DFT-LDA predicts that trigonal Zn2OCl2 [P-3m1] has a K0 of 49 GPa. PET-OMAD-S (machine-learned potential) gives rhombohedral Nb2W3 [R-3m] a K0 of 233 GPa. GGA-PBEsol predicts that tetragonal GaMoO4F [P4/nmm] has a K0 of 101 GPa. r²SCAN gives rhombohedral Mg4GeSn [R-3m] a K0 of 51 GPa.